Relaxed structures from a DFT study of a Si vacancy near the interface of ZrO2/SiO2 on Si(001)

They can include metastable forms and reference structures, such as a clean host or a free molecule. Learned potentials proposed many of the starting structures, and made any amorphous part.

A periodic cell (H4O130Si121Zr33), relaxed in r2SCAN:
288
Lattice="10.8885 0 0 0 10.8885 0 1.0815 -0.3679 38.1182" pbc="T T T"
O 2.823 2.719 0.145
O 8.279 8.103 0.205
Si 4.006 3.84 0.291
Si 9.427 9.254 0.282
Si 1.564 1.718 0.414
Si 1.966 7.022 0.391
Si 4.062 9.363 0.416
Si 7.165 6.956 0.497
Si 7.481 1.777 0.572
Si 9.147 3.555 0.604
Si 0.201 8.121 1.55
Si 2.787 0.031 1.607
Si 5.639 2.756 1.649
Si 8.443 0 1.727
Si 2.994 5.439 1.73
Si 5.59 8.173 1.742
Si 8.265 5.361 1.789
Si 0.064 2.74 1.851
Si 4.231 1.357 2.968
Si 9.735 6.766 2.992
Si 1.488 9.511 2.995
Si 6.987 9.549 3.048
Si 1.516 4.134 3.071
Si 4.303 6.784 3.134
Si 9.743 1.278 3.199
Si 6.884 4.08 3.155
Si 5.578 0.004 4.379
Si 2.884 2.71 4.369
Si 8.299 2.685 4.442
Si 0.156 5.461 4.435
Si 8.352 8.132 4.364
Si 2.864 8.167 4.384
Si 5.602 5.438 4.534
Si 0.211 10.811 4.491
Si 1.564 1.344 5.783
Si 6.928 1.336 5.778
Si 4.199 4.055 5.796
Si 9.676 4.069 5.78
Si 1.505 6.822 5.768
Si 7.008 6.806 5.808
Si 4.23 9.525 5.759
Si 9.684 9.464 5.782
Si 8.306 -0.047 7.095
Si 5.574 2.695 7.135
Si 11.051 2.695 7.116
Si 2.838 5.444 7.112
Si 5.599 8.165 7.123
Si 2.892 -0.014 7.167
Si 8.34 5.426 7.181
Si 11.04 8.136 7.159
Si 9.681 1.3 8.442
Si 4.251 1.347 8.531
Si 6.928 4.048 8.494
Si 1.498 4.088 8.477
Si 4.195 6.805 8.46
Si 9.701 6.796 8.549
Si 1.507 9.498 8.513
Si 6.966 9.51 8.492
Si 8.306 2.63 9.789
Si 2.862 2.743 9.83
Si 5.525 5.433 9.802
Si 10.994 -0.062 9.853
Si 5.621 -0.033 9.862
Si 11.07 5.434 9.887
Si 2.873 8.152 9.885
Si 8.316 8.169 9.885
Si 1.496 1.34 11.105
Si 9.647 4.016 11.106
Si 6.874 6.795 11.142
Si 6.998 1.281 11.238
Si 4.191 4.111 11.233
Si 4.283 9.502 11.228
Si 1.534 6.793 11.288
Si 9.636 9.521 11.319
Si 2.951 0.103 12.444
Si 10.981 2.639 12.435
Si 5.785 2.876 12.444
Si 8.056 5.204 12.354
Si 5.622 8.123 12.633
Si 10.964 8.079 12.627
Si 2.924 5.49 12.707
Si 8.275 -0.032 12.774
O 6.933 4.042 12.861
Si 1.396 4.032 13.761
Si 1.562 9.59 13.766
Si 4.361 1.446 13.916
Si 9.429 6.6 13.872
Si 9.589 1.529 14.004
Si 4.411 6.767 14.153
Si 6.926 9.406 14.179
Si 2.614 2.553 15.064
Si 10.582 4.963 15.066
Si 0.461 0.28 15.17
Si 3.239 8.739 15.234
Si 5.038 10.426 15.216
Si 8.687 3.449 15.344
O 7.362 4.482 15.373
Si 6.385 5.835 15.51
Si 8.009 7.629 15.485
O 1.604 1.376 15.597
H 11.242 5.595 16.226
O 3.064 3.376 16.399
H 5.338 -0.072 16.627
O 8.42 2.486 16.642
O 11.118 10.334 16.569
O 2.406 8.689 16.689
O 5.526 5.63 16.888
O 8.72 7.864 16.99
Si 1.203 9.43 17.522
Si 2.7 3.443 17.973
Si 8.041 2.817 18.18
O 6.65 3.642 18.176
O 1.205 4.084 18.189
Si 5.489 4.76 18.242
O 10.082 5.928 18.164
Si 9.711 7.502 18.241
O 11.096 8.338 18.184
O 2.753 1.958 18.596
O 3.972 4.275 18.575
O 9.415 3.5 18.747
O 1.917 10.327 18.67
Si 10.664 4.566 18.831
O 7.636 1.492 18.983
Si 2.103 0.81 19.521
O 5.971 5.7 19.462
O 8.971 7.788 19.69
O 0.624 1.354 19.941
O 6.734 10.121 20.025
Si 7.627 0.575 20.305
O 10.92 4.847 20.389
O 9.21 0.263 20.552
O 2.987 0.58 20.855
Si 6.443 5.235 20.941
Si 10.477 1.065 21.126
O 7.897 4.579 21.147
Si 9.226 8.039 21.282
Zr 6.033 8.84 21.354
O 5.364 4.16 21.538
O 10.436 8.975 21.606
O 7.128 1.264 21.674
O 6.425 6.691 21.669
O 3.331 5.76 21.757
Zr 9.786 4.503 21.92
O 10.101 2.439 21.966
O 4.193 8.24 21.982
O 9.363 6.641 22.149
O 7.904 8.649 22.115
O 2.908 3.152 22.199
O 1.6 7.671 22.239
Si 3.958 4.361 22.277
O 11.167 0.309 22.39
Si 3.072 7.178 22.473
O 5.402 10.325 22.622
Zr 3.195 1.031 22.785
Zr 0.736 9.225 23.186
O 11.363 4.851 23.251
O 2.63 9.966 23.353
Zr 7.641 6.68 23.458
Zr 6.641 0.888 23.583
O 4.931 1.96 23.655
O 1.681 1.823 23.842
O 3.917 4.573 23.936
O 6.529 5.032 23.945
Zr 10.494 1.545 24.049
O 8.921 4.903 24.031
O 8.473 2.017 24.08
O 3.392 7.194 24.14
O 5.936 7.645 24.189
Zr 4.486 9.22 24.225
Zr 1.908 3.84 24.254
O 11.532 7.84 24.777
O 10.68 10.604 24.824
Zr 10.485 6.04 24.865
O 8.802 7.498 24.909
O 6.302 10.174 24.942
Zr 5.078 5.943 25.107
O 3.775 0.312 25.181
Zr 7.577 3.635 25.154
O 11.033 3.097 25.343
O 6.636 1.696 25.622
O 1.435 5.473 25.606
Zr 4.583 2.214 25.81
O 2.762 3.034 26.012
O 5.643 4.02 26.067
Zr 2.196 7.321 26.147
O 3.774 8.764 26.143
O 6.76 6.275 26.453
O 8.637 9.784 26.633
O 3.814 6.03 26.655
O 9.823 6.002 26.738
Zr 6.841 -0.213 26.848
Zr 8.337 7.609 26.914
Zr 10.56 10.419 26.91
O 1.513 0.793 26.989
O 1.334 9.134 27.009
Zr 3.081 10.475 27.031
O 9.964 1.47 27.138
O 8.049 3.754 27.06
Zr 0.977 2.744 27.255
O 4.766 0.9 27.465
O 6.512 8.846 27.689
Zr 6.543 4.915 28.037
O 10.018 7.971 28.148
O 1.927 6.87 28.205
O 7.313 1.131 28.316
O 10.437 3.931 28.344
O 2.287 3.763 28.46
Zr 8.943 2.48 28.558
O 4.939 3.678 28.607
Zr 3.403 5.468 28.655
O 8.063 6.196 28.704
Zr 9.999 5.877 28.908
O 5.25 6.399 29.007
O 2.855 9.671 29.013
O 10.655 10.352 29.023
Zr 0.885 8.529 29.138
Zr 5.638 1.871 29.358
O 0.894 1.884 29.518
Zr 5.8 8.345 29.545
O 7.334 3.455 29.566
O 5.444 10.515 29.839
O 3.739 1.51 30.026
O 11.086 6.976 30.288
Zr 2.353 2.963 30.369
O 9.266 1.858 30.471
O 2.884 5.116 30.539
O 7.417 8.218 30.546
Zr 3.622 10.366 30.695
Zr 10.908 0.489 30.769
O 9.572 4.66 30.92
O 4.458 8.49 31.091
O 0.991 9.389 31.055
O 5.864 2.495 31.424
Zr 7.94 3.245 31.585
O 1.969 0.896 31.783
O 1.063 3.686 31.867
Si 7.718 8.412 32.122
O 3.531 3.388 32.237
Si 10.591 4.517 32.155
O 7.074 4.949 32.238
Zr 11.182 7.909 32.337
O 9.182 7.864 32.398
O 9.884 0.058 32.47
O 2.429 7.227 32.45
O 7.451 9.957 32.498
Si 4.849 2.6 32.695
Zr 2.537 5.189 32.656
O 7.827 1.705 32.829
O 11.236 5.839 32.807
O 6.521 7.591 32.944
O 3.193 9.851 32.899
Si 8.411 0.235 33.114
O 4.271 1.121 33.075
Si 2.751 0.496 33.173
O 4.74 5.943 33.161
Zr 4.084 7.979 33.181
O 9.763 3.614 33.264
Si 6.386 5.941 33.276
O 5.448 3.315 34.035
O 11.196 8.738 34.146
O 1.913 0.794 34.485
O 2.416 5.201 34.62
O 8.259 0.055 34.736
O 7.196 5.821 34.685
Si 9.978 3.443 34.921
O 3.406 7.606 35.032
O 11.503 2.891 35.261
O 8.784 2.505 35.443
O 9.246 7.465 35.431
O 3.48 2.538 35.51
O 9.636 4.912 35.491
Si 1.947 1.959 35.622
Si 5.108 2.792 35.558
Si 2.42 6.447 35.648
Si 10.737 8.142 35.567
Si 7.806 1.237 35.741
O 6.193 1.564 35.704
Si 8.479 6.055 35.662
O 11.806 6.985 35.935
O 5.423 3.794 36.809
O 10.777 9.221 36.809
O 1.845 1.256 37.079
O 2.834 5.855 37.105
O 8.143 0.764 37.239
O 7.833 5.989 37.151
H 5.791 9.561 37.319
H 10.717 3.604 37.394
O 4.058 7.86 38.066

A periodic cell (H4O130Si121Zr33), relaxed in r2SCAN:
288
Lattice="10.8885 0 0 0 10.8885 0 1.0815 -0.3679 38.1182" pbc="T T T"
O 2.84 2.691 0.16
O 8.297 8.071 0.223
Si 4.019 3.816 0.305
Si 9.439 9.229 0.296
Si 1.575 1.696 0.424
Si 1.978 7.002 0.398
Si 4.077 9.342 0.443
Si 7.175 6.932 0.512
Si 7.49 1.755 0.584
Si 9.157 3.531 0.627
Si 2.796 0.007 1.631
Si 0.215 8.097 1.567
Si 5.652 2.731 1.671
Si 3.002 5.414 1.741
Si 8.451 10.862 1.739
Si 8.272 5.334 1.813
Si 5.604 8.145 1.766
Si 0.076 2.711 1.87
Si 4.245 1.33 2.991
Si 9.748 6.737 3.012
Si 1.502 9.481 3.02
Si 1.532 4.105 3.089
Si 7.003 9.521 3.07
Si 9.756 1.242 3.216
Si 6.898 4.049 3.187
Si 4.313 6.752 3.154
Si 5.594 -0.027 4.401
Si 2.899 2.683 4.394
Si 2.878 8.134 4.411
Si 8.367 8.102 4.388
Si 8.317 2.644 4.47
Si 0.173 5.431 4.456
Si 0.223 10.778 4.519
Si 5.609 5.41 4.564
Si 1.583 1.312 5.809
Si 6.944 1.296 5.812
Si 4.209 4.023 5.831
Si 9.703 4.028 5.801
Si 1.52 6.787 5.8
Si 7.024 6.777 5.836
Si 9.699 9.426 5.812
Si 4.25 9.493 5.783
Si 8.323 10.797 7.135
Si 2.915 -0.046 7.192
Si 5.588 2.66 7.165
Si 11.081 2.662 7.152
Si 2.846 5.409 7.156
Si 8.357 5.378 7.191
Si 5.615 8.14 7.158
Si 11.053 8.097 7.195
Si 9.706 1.265 8.467
Si 1.52 4.046 8.541
Si 6.952 4.009 8.516
Si 4.215 6.772 8.49
Si 1.529 9.468 8.538
Si 6.984 9.473 8.546
Si 4.268 1.314 8.57
Si 9.714 6.73 8.57
Si 8.329 2.589 9.813
Si 5.554 5.397 9.819
Si 11.025 -0.086 9.88
Si 5.651 -0.041 9.914
Si 2.902 2.708 9.9
Si 11.06 5.376 9.946
Si 2.886 8.118 9.911
Si 8.323 8.077 9.91
Si 1.503 1.32 11.172
Si 9.613 3.965 11.184
Si 6.894 6.703 11.21
Si 4.298 9.476 11.246
Si 7.033 1.29 11.303
Si 4.286 4.07 11.287
Si 1.549 6.746 11.312
Si 9.671 9.438 11.287
Si 2.973 0.068 12.481
Si 10.967 2.609 12.526
Si 8.02 5.099 12.485
Si 5.892 2.907 12.578
Si 10.983 8.041 12.646
Si 5.623 8.079 12.646
Si 2.96 5.444 12.71
Si 8.3 10.725 12.727
Si 1.436 4.018 13.795
Si 1.603 9.531 13.784
Si 4.386 1.424 13.93
Si 9.426 6.601 13.879
Si 9.632 1.278 14.009
Si 4.385 6.76 14.172
Si 6.926 9.361 14.177
O 8.473 2.194 14.788
Si 2.644 2.523 15.089
Si 10.804 5.203 15.114
Si 0.527 0.192 15.201
Si 5.063 10.408 15.227
Si 3.263 8.714 15.268
O 7.111 4.453 15.401
Si 7.983 7.606 15.498
O 1.635 1.334 15.601
Si 6.255 5.878 15.571
Si 8.318 3.414 15.856
O 9.773 4.16 15.896
H 0.701 6.004 16.087
O 3.084 3.349 16.427
H 5.386 -0.103 16.636
O 11.161 10.288 16.612
O 2.448 8.656 16.732
O 5.413 5.71 16.964
O 8.721 7.893 16.98
Si 1.238 9.383 17.568
Si 2.634 3.441 17.98
Si 7.902 2.903 18.1
O 1.111 4.031 18.114
O 10.033 5.913 18.093
Si 9.705 7.491 18.226
O 11.115 8.291 18.207
O 6.471 3.669 18.317
Si 5.348 4.832 18.313
O 2.726 1.96 18.61
O 3.826 4.353 18.626
O 9.322 3.473 18.73
O 1.935 10.299 18.71
O 7.575 1.49 18.827
Si 10.58 4.537 18.762
Si 2.087 0.804 19.535
O 5.857 5.788 19.509
O 8.957 7.772 19.67
O 0.603 1.342 19.931
O 6.696 10.152 19.967
Si 7.571 0.629 20.206
O 10.861 4.846 20.316
O 9.154 0.327 20.477
O 2.97 0.597 20.87
Si 6.409 5.283 20.95
Si 10.421 1.093 21.095
O 7.872 4.641 21.121
Si 9.217 8.063 21.256
Zr 6.023 8.878 21.317
O 10.436 8.997 21.547
O 7.069 1.318 21.582
O 5.355 4.187 21.552
O 6.408 6.733 21.689
O 3.325 5.79 21.751
O 10.072 2.476 21.93
Zr 9.769 4.538 21.882
O 4.189 8.274 21.989
O 9.357 6.679 22.148
O 7.895 8.692 22.075
O 2.892 3.184 22.199
O 1.592 7.7 22.22
Si 3.944 4.391 22.28
O 11.07 0.325 22.376
Si 3.063 7.209 22.464
O 5.395 10.357 22.587
Zr 3.184 1.059 22.791
O 11.342 4.875 23.221
Zr 0.714 9.251 23.157
O 2.601 9.995 23.339
Zr 6.629 0.936 23.519
Zr 7.628 6.71 23.453
O 4.922 1.997 23.632
O 1.644 1.842 23.806
O 3.899 4.603 23.936
O 6.513 5.063 23.941
Zr 10.465 1.569 24.028
O 8.446 2.05 24.034
O 8.903 4.933 24.018
O 3.38 7.222 24.13
Zr 1.885 3.862 24.232
O 5.928 7.676 24.204
Zr 4.482 9.248 24.199
Zr 10.47 6.067 24.844
O 11.516 7.869 24.752
O 10.667 10.634 24.815
O 8.791 7.53 24.901
O 6.294 10.222 24.9
Zr 7.561 3.664 25.143
Zr 5.066 5.973 25.104
O 3.76 0.346 25.151
O 11.016 3.123 25.326
O 6.626 1.73 25.592
O 1.422 5.501 25.578
Zr 4.576 2.242 25.793
O 2.745 3.051 25.986
O 5.629 4.048 26.064
Zr 2.181 7.349 26.127
O 3.762 8.796 26.118
O 6.752 6.296 26.452
O 3.797 6.061 26.646
O 8.629 9.806 26.618
O 9.816 6.027 26.723
Zr 6.834 -0.185 26.811
Zr 8.329 7.632 26.905
Zr 10.553 10.443 26.894
O 1.505 0.816 26.979
O 1.324 9.156 26.994
Zr 3.074 10.5 27.013
O 9.956 1.493 27.125
O 8.037 3.775 27.05
Zr 0.966 2.767 27.236
O 4.757 0.922 27.442
O 6.499 8.88 27.671
Zr 6.535 4.936 28.035
O 10.008 7.993 28.14
O 1.908 6.889 28.188
O 7.301 1.155 28.291
O 10.427 3.95 28.332
O 2.28 3.783 28.443
Zr 8.932 2.499 28.546
O 4.931 3.699 28.608
Zr 3.39 5.493 28.643
O 8.059 6.212 28.7
Zr 9.996 5.898 28.895
O 5.239 6.425 28.994
O 2.853 9.69 28.994
O 10.653 10.373 29.012
Zr 0.878 8.549 29.125
Zr 5.632 1.886 29.349
O 0.888 1.907 29.514
Zr 5.793 8.373 29.531
O 7.328 3.471 29.561
O 5.434 10.538 29.831
O 3.731 1.526 30.014
O 11.079 6.996 30.279
Zr 2.352 2.985 30.356
O 9.257 1.866 30.458
O 2.873 5.138 30.527
O 7.408 8.24 30.537
Zr 3.609 10.382 30.685
Zr 10.905 0.507 30.759
O 9.573 4.665 30.922
O 0.996 9.405 31.044
O 4.455 8.511 31.082
O 5.867 2.5 31.421
Zr 7.941 3.256 31.58
O 1.966 0.91 31.779
O 1.069 3.7 31.866
Si 7.716 8.428 32.113
O 3.541 3.41 32.222
Si 10.595 4.527 32.156
O 7.077 4.956 32.245
Zr 11.182 7.925 32.33
O 2.43 7.242 32.446
O 9.182 7.882 32.385
O 9.887 0.068 32.462
O 7.451 9.972 32.494
Zr 2.541 5.204 32.649
Si 4.85 2.613 32.691
O 7.836 1.719 32.83
O 11.238 5.855 32.8
O 6.526 7.603 32.94
O 3.19 9.865 32.895
Si 8.416 0.246 33.111
O 4.265 1.138 33.073
Si 2.748 0.509 33.17
O 4.743 5.958 33.157
Zr 4.084 7.993 33.175
O 9.777 3.621 33.271
Si 6.39 5.954 33.278
O 5.445 3.321 34.039
O 11.192 8.737 34.15
O 1.913 0.803 34.486
O 2.423 5.206 34.613
O 8.271 0.061 34.733
O 7.196 5.833 34.69
Si 9.987 3.446 34.927
O 3.41 7.612 35.029
O 11.511 2.896 35.278
O 9.247 7.465 35.442
O 3.487 2.536 35.522
O 8.796 2.506 35.45
O 9.638 4.913 35.499
Si 1.953 1.958 35.632
Si 5.115 2.789 35.562
Si 2.428 6.449 35.646
Si 10.741 8.137 35.572
Si 7.817 1.237 35.744
O 6.203 1.564 35.7
Si 8.48 6.054 35.67
O 11.812 6.981 35.934
O 5.432 3.778 36.824
O 10.784 9.206 36.824
O 1.856 1.246 37.087
O 2.844 5.853 37.102
O 8.149 0.761 37.243
O 7.838 5.978 37.161
H 10.723 3.587 37.417
H 5.812 9.545 37.352
O 4.075 7.841 38.086

A periodic cell (H4O130Si121Zr33, charge -1, net moment 1 μB), relaxed in r2SCAN:
288
Lattice="10.8885 0 0 0 10.8885 0 1.0815 -0.3679 38.1182" pbc="T T T"
O 2.868 2.728 0.145
O 8.325 8.114 0.2
Si 4.046 3.853 0.309
Si 9.467 9.27 0.298
Si 1.606 1.733 0.438
Si 2.007 7.043 0.413
Si 4.105 9.38 0.443
Si 7.207 6.975 0.519
Si 7.519 1.797 0.598
Si 9.189 3.576 0.63
Si 2.834 0.049 1.638
Si 0.247 8.147 1.578
Si 8.489 0.019 1.747
Si 5.684 2.78 1.683
Si 3.038 5.458 1.75
Si 8.316 5.388 1.815
Si 5.639 8.194 1.768
Si 0.113 2.762 1.874
Si 4.276 1.376 3.006
Si 9.786 6.792 3.031
Si 1.538 9.532 3.032
Si 1.566 4.153 3.101
Si 7.036 9.571 3.078
Si 9.795 1.295 3.222
Si 6.942 4.109 3.187
Si 4.352 6.803 3.159
Si 5.633 0.026 4.417
Si 2.933 2.735 4.411
Si 2.921 8.189 4.421
Si 8.403 8.163 4.405
Si 8.368 2.713 4.471
Si 0.217 5.485 4.473
Si 0.265 10.839 4.529
Si 5.654 5.466 4.567
Si 1.616 1.37 5.833
Si 6.983 1.38 5.802
Si 4.253 4.084 5.833
Si 9.755 4.084 5.83
Si 1.57 6.842 5.812
Si 4.292 9.54 5.806
Si 9.734 9.501 5.824
Si 7.064 6.83 5.85
Si 8.364 0.02 7.128
Si 2.958 0.017 7.209
Si 0.254 2.734 7.204
Si 5.636 2.736 7.17
Si 8.395 5.433 7.21
Si 2.907 5.468 7.172
Si 5.662 8.183 7.185
Si 11.088 8.151 7.189
Si 9.717 1.37 8.511
Si 4.282 6.793 8.54
Si 1.562 9.515 8.529
Si 7.037 9.568 8.511
Si 4.32 1.393 8.572
Si 1.615 4.116 8.593
Si 6.983 4.079 8.553
Si 9.76 6.788 8.572
Si 5.691 0.024 9.89
Si 11.054 -0.025 9.852
Si 8.348 2.71 9.897
Si 5.636 5.45 9.929
Si 2.922 8.158 9.9
Si 8.363 8.18 9.858
Si 3.046 2.804 9.974
Si 11.093 5.421 9.958
Si 1.544 1.399 11.093
Si 6.987 6.861 11.209
Si 4.317 9.549 11.201
Si 7.053 1.312 11.318
Si 9.586 4.156 11.266
Si 1.593 6.786 11.306
Si 9.721 9.482 11.262
Si 4.472 4.097 11.505
Si 2.93 0.084 12.416
Si 10.989 2.658 12.413
Si 8.1 5.438 12.635
Si 11.074 8.138 12.638
Si 5.621 8.186 12.612
Si 2.968 5.481 12.738
Si 8.318 10.735 12.686
Si 5.881 2.604 12.905
Si 1.405 4.021 13.761
Si 1.634 9.602 13.767
Si 9.745 1.252 13.874
Si 9.544 6.821 13.872
Si 4.237 1.284 13.961
Si 4.288 6.933 14.126
O 6.952 2.937 14.156
Si 6.929 9.424 14.181
Si 8.362 2.724 14.976
Si 10.556 5.051 14.951
Si 2.565 2.507 15.069
Si 0.515 0.202 15.156
O 9.257 4.061 15.301
Si 6.135 6.068 15.333
Si 3.222 8.762 15.26
Si 5.034 10.378 15.283
Si 7.989 7.66 15.463
O 1.521 1.391 15.676
H 11.193 5.471 16.209
O 7.982 2.114 16.449
O 3.086 3.33 16.381
O 11.085 10.265 16.546
H 5.331 -0.072 16.679
O 2.378 8.646 16.716
O 5.446 5.758 16.834
O 8.64 7.889 17.01
Si 1.165 9.39 17.52
Si 7.874 2.728 17.934
Si 2.663 3.447 17.93
O 6.55 3.657 17.927
O 1.141 4.048 18.086
Si 5.427 4.802 18.114
O 10.012 5.913 18.125
Si 9.653 7.487 18.215
O 11.051 8.312 18.205
O 9.313 3.419 18.324
O 3.912 4.327 18.521
O 2.722 1.985 18.621
Si 10.537 4.466 18.63
O 1.859 10.33 18.659
O 7.5 1.575 18.998
O 5.971 5.636 19.397
Si 2.056 0.814 19.499
O 8.921 7.757 19.682
O 0.582 1.36 19.942
O 6.684 10.137 20.019
O 10.716 4.603 20.23
Si 7.562 0.61 20.275
O 9.15 0.288 20.494
O 2.937 0.566 20.842
Si 6.398 5.198 20.884
Si 10.422 1.053 21.107
O 7.845 4.541 21.142
Si 9.183 8.009 21.262
Zr 6 8.823 21.315
O 5.312 4.141 21.504
O 6.378 6.656 21.622
O 10.378 8.957 21.604
O 7.089 1.258 21.678
O 3.283 5.747 21.739
Zr 9.741 4.469 21.868
O 10.041 2.405 21.983
O 4.162 8.225 21.978
O 9.334 6.607 22.125
O 7.854 8.609 22.097
O 2.864 3.14 22.187
O 1.563 7.663 22.217
Si 3.917 4.349 22.254
O 11.101 0.283 22.372
Si 3.034 7.166 22.456
O 5.375 10.299 22.608
Zr 3.156 1.015 22.759
O 11.322 4.83 23.207
Zr 0.695 9.214 23.169
O 2.593 9.954 23.34
Zr 7.592 6.636 23.416
Zr 6.601 0.865 23.571
O 4.89 1.939 23.644
O 1.639 1.8 23.817
O 3.877 4.56 23.914
O 6.481 5 23.933
Zr 10.452 1.527 24.033
O 8.875 4.874 24.024
O 8.431 1.987 24.09
O 3.349 7.177 24.125
Zr 1.866 3.82 24.222
O 5.897 7.608 24.17
Zr 4.454 9.195 24.202
Zr 10.441 6.021 24.827
O 11.487 7.826 24.758
O 10.654 10.588 24.819
O 8.75 7.467 24.876
O 6.263 10.147 24.937
Zr 7.538 3.614 25.144
Zr 5.039 5.919 25.095
O 3.741 0.291 25.178
O 11.001 3.08 25.327
O 6.591 1.674 25.617
O 1.394 5.459 25.569
Zr 4.543 2.192 25.797
O 2.723 3.023 25.99
O 5.603 4.001 26.065
Zr 2.152 7.302 26.128
O 3.735 8.739 26.124
O 6.723 6.258 26.447
O 3.77 6.012 26.643
O 8.607 9.77 26.616
O 9.797 5.997 26.714
Zr 6.809 -0.226 26.837
Zr 8.309 7.59 26.884
Zr 10.531 10.405 26.902
O 1.49 0.78 26.99
O 1.304 9.119 26.999
Zr 3.056 10.453 27.019
O 9.942 1.457 27.136
O 8.016 3.739 27.051
Zr 0.955 2.732 27.239
O 4.733 0.887 27.461
O 6.484 8.836 27.684
Zr 6.517 4.903 28.032
O 9.992 7.965 28.129
O 1.882 6.848 28.189
O 7.288 1.122 28.307
O 10.413 3.923 28.328
O 2.267 3.751 28.451
Zr 8.919 2.472 28.55
O 4.917 3.67 28.618
Zr 3.374 5.463 28.648
O 8.043 6.185 28.691
Zr 9.982 5.874 28.889
O 5.223 6.395 28.997
O 2.836 9.649 29.005
O 10.635 10.343 29.022
Zr 0.86 8.522 29.13
Zr 5.619 1.859 29.358
O 0.881 1.879 29.524
Zr 5.788 8.338 29.545
O 7.319 3.451 29.564
O 5.422 10.505 29.836
O 3.722 1.498 30.029
O 11.059 6.975 30.278
Zr 2.343 2.96 30.368
O 9.249 1.846 30.462
O 2.861 5.114 30.534
O 7.406 8.223 30.55
Zr 3.596 10.351 30.691
Zr 10.897 0.484 30.768
O 9.57 4.646 30.919
O 0.988 9.383 31.049
O 4.446 8.483 31.088
O 5.859 2.486 31.425
Zr 7.934 3.242 31.585
O 1.958 0.89 31.791
O 1.063 3.678 31.874
Si 7.716 8.415 32.125
O 3.536 3.392 32.233
Si 10.59 4.509 32.157
O 7.078 4.947 32.25
Zr 11.183 7.907 32.342
O 9.182 7.868 32.394
O 9.882 0.061 32.475
O 2.43 7.222 32.453
O 7.452 9.958 32.511
Si 4.848 2.598 32.701
Zr 2.537 5.185 32.666
O 7.828 1.706 32.831
O 11.237 5.836 32.799
O 6.524 7.591 32.948
O 3.19 9.849 32.897
Si 8.412 0.238 33.128
O 4.266 1.122 33.079
Si 2.748 0.495 33.18
O 4.747 5.943 33.171
Zr 4.086 7.976 33.185
O 9.77 3.613 33.273
Si 6.394 5.941 33.291
O 5.454 3.312 34.038
O 11.201 8.736 34.146
O 1.924 0.796 34.5
O 2.425 5.212 34.627
O 8.268 0.065 34.749
O 7.209 5.83 34.697
Si 9.992 3.448 34.933
O 3.412 7.616 35.032
O 11.518 2.893 35.268
O 8.796 2.512 35.447
O 9.258 7.475 35.434
O 3.494 2.547 35.513
O 9.649 4.921 35.493
Si 1.964 1.962 35.641
Si 5.123 2.8 35.572
Si 10.75 8.151 35.579
O 6.208 1.569 35.712
Si 8.494 6.064 35.68
Si 2.432 6.457 35.664
Si 7.821 1.245 35.764
O 11.815 6.988 35.934
O 5.449 3.804 36.814
O 10.808 9.233 36.813
O 1.877 1.266 37.098
O 2.858 5.882 37.119
O 7.861 6.003 37.17
O 8.167 0.786 37.26
H 5.831 9.579 37.344
H 10.749 3.619 37.412
O 4.105 7.875 38.076
